Calculated properties

Formula  Space group  Case  Functional  Remark  Charge-state transition level (-/+) referenced to the VBM [eV]  Charge-state transition level (-/+) under the CBM [eV]  Charge-state transition level (2-/-) referenced to the VBM [eV]  Charge-state transition level (2-/-) under the CBM [eV]  Charge-state transition level (3-/2-) referenced to the VBM [eV]  Charge-state transition level (3-/2-) under the CBM [eV]
ordered Hf$_{0.5}$Zr$_{0.5}$O$_2$  P-1, No. 2  Ag incorporated on the Zr sublattice (AgZr), an ordered alloy  DD-RSH-CAM  less sure for a partly filled d or f shell  2.04  4.48  2.40  4.12  3.45  3.08